First-principles data

r²SCAN+rVV10 predicts that CsInBiH [P3m1, No. 156] has a volume of 32.7 A^3/atom.
GFN1-xTB (tight binding) predicts that Ga4Al3P2As5 [Imm2, No. 44] (at 4 gigapascals) has a volume of 21.4 A^3/atom.
optB86b-vdW gives YIn3AlN5 [R3m, No. 160] a volume of 15.2 A^3/atom.
DFT-HSE06 gives CuTaF6 [P42/mcm] a volume of 13.6 A^3/atom.